crystal & symmetry & case & functional & result \\
\hline
Pa₅N₇Te₃ & P4/nmm, no. 129 & - & r²SCAN & formation energy from the elements -1.77 eV per atom \\
Zr₃SiB₄ & P-6m2, no. 187 & element: Si & r²SCAN & surface energy γ of the lowest-energy face in its most stable termination 2.69 J/m2; work function of the most stable termination of the lowest-energy surface 4.92 eV; Si fraction of the lowest-energy surface in top view 78 % \\